First-principles data

Formula	Symmetry	System	Theory	Remark	Result
tetragonal Na4UO5	#87	+0.75% uniaxial strain parallel to [001]	PBEsol	-	strain energy per atom 0.301 meV/atom; applied uniaxial stress (σ > 0 for tension) 1.011 GPa
orthorhombic CsPo	#55	-	HSE06	-	V/N 49.2 A^3/atom
ScMn2Al5	I4/mmm	+1.6% biaxial strain in the (001) plane	PET-OMat-S (machine-learned potential)	-	strain energy per atom 4.904 meV/atom; mean biaxial stress (tension positive) 3.007 GPa
tetragonal AgCdHgBSe4	#82	+3% uniaxial strain parallel to [100]	GW (G0W0@r2SCAN)	-	calculated minimum direct energy gap 0.670 eV
trigonal Sn2TiS3Te3	#156	-	LDA	doubtful	density of states N(E) averaged over approximately EF ± 0.2 eV 0.389 states/eV per atom
Ag3TeSe3Br	R3m	-	r2SCAN	-	unit cell dimension a 8.158 Å; c-axis length 11.89 Å; theoretical density 5.580 g/cm³; nearest-neighbor distance averaged over all atoms 2.604 Å
cubic TiBi	#198	at the lattice parameters of ZrBi	HSE12	-	density of states N(E) averaged over approximately EF ± 0.2 eV 0.432 states/eV per atom; Voigt–Reuss–Hill shear modulus 9.80 GPa; modulus of elasticity (Hill average) 27.58 GPa; C11 82.55 GPa; C12 33.43 GPa; C44 4.70 GPa
orthorhombic KBiHf2O6	#38	-	HSE06@PBE	-	calculated Eg 5.18 eV